DFT results

r²SCAN run on rhombohedral CaZn2TeO6 [R3] finished: lattice constant a = 5.329 Å, lattice constant c = 14.40 Å, density = 5.547 g/cm³, mean distance to the nearest neighbour = 1.977 Å
r²SCAN run on trigonal Al3NPAs [P3m1], -0.5% isotropic strain within the (11-20) plane finished: strain normal to the (11-20) plane = 0.476 %